Calculated properties

Calculations on PbRa2TeO6(110) surface (Fm-3m) (film 12.3 angstroms in thickness) with DFT (PBEsol) (remark: doubtful: the cell isn't fully relaxed) yield a specific surface energy of 0.61 J/m².

With MS0, we obtain for Hg6Cd9TeSe14 (Cm) a computed energy gap between occupied and unoccupied states of 0.146 eV.

With DFT (PBEsol), we obtain for a neutral Mn-on-Pt antisite (site 1 of 4) in Sc2MnPt9 (P4/mmm) (24-atom cell) a DOS within ~0.4 eV of EF of 0.672 states/eV per atom, a degree of spin polarisation around EF of 22.65 %, a total spin magnetic moment of the cell of 11.86 μB and a largest local spin magnetic moment μ_spin of 3.764 μB.

Calculations on Cu2Cs2SSe (Amm2) with PET-OMat-S (machine-learned potential) yield a polycrystalline shear modulus in the Voigt-Reuss-Hill approximation of 6.25 GPa, an aggregate Young's modulus Y (VRH) of 16.43 GPa, a Poisson's ratio (Voigt–Reuss–Hill average) of 0.314, a polycrystalline longitudinal sound velocity of 2.439 km s⁻¹, a vt (polycrystal) of 1.270 km s⁻¹ and a Debye temperature from elastic constants of 128.2 K.